Computed values

Task: estimate the r2SCAN result for O-deficient site (V_O) with 2 H added, close to the a-SiO2/a-InGaZnO4 interface (z = 0.8 Å into amorphous InGaZnO4, with z = 0 at interface 1) (remark: one site in one model; shallow levels aren't counted; the passivant doesn't stay bonded at the defect; includes a wider rearrangement of the stack; its depth differs with its charge).
Answer: stable charge state across the a-InGaZnO4 band gap 4 e

Q: What does HISS give for O vacancy with added F near the amorphous Al2O3/amorphous InGaZnO4 interface (z = 1.4 Å into amorphous Al2O3, with z = 0 at interface 2) (remark: one site in one model; shallow levels aren't counted)?
A: The stable charge state across the a-InGaZnO4 band gap is 1 e.